DFT results

With DFT-r2SCAN, we obtain for AuCrS2 (R-3m, rhombohedral) (remark: without LO-TO splitting) a highest optical phonon frequency at Γ of 425 cm^-1.
With r2SCAN+U, we obtain for Ba2O6WZr (I4/mmm, tetragonal) (remark: has imaginary modes; without LO-TO splitting) a highest optical phonon frequency at Γ of 793 cm^-1.
Calculations on BaO7Ti2Zn2 (Imm2, orthorhombic) with DFT-r2SCAN (remark: without LO-TO splitting) yield a highest optical phonon frequency at Γ of 739 cm^-1.
With PBEsol+U, we obtain for In2O5V (Pna21, orthorhombic) (remark: without LO-TO splitting) a highest optical phonon frequency at Γ of 769 cm^-1.